Simulation summary

HSE06 hybrid DFT run on SiO2 layer on the (110) surface of silicon, O atom (bonded to 2 Si at 1.61 to 1.65 Å with an angle of 135°; 3.3 Å from the defect's centre; 0.5 Å into the amorphous SiO2 from the interface) at a Si dangling bond (backed by three Si, a centre of the Pb family) (charge 0; spin moment 1 μB; 1.0 Å into the Si from the interface) in a stack (remark: one small model of the interface) finished: intrinsic-atomic-orbital (IAO) charge of O (ground state) = -0.89 e